Computed values

* formation of H2S and CdCl(OH)(H2O)2 from HCl and Cd(OH)(SH)(H2O)2 in aqueous solution, undissociated species, c = 1 mol/L, pure H2O as implicit solvent only: PBE0-D3(BJ)/SMD//B3LYP-D4 (remark: checked against only a few measurements) Gibbs energy of reaction at 25 °C -42.0 kJ/mol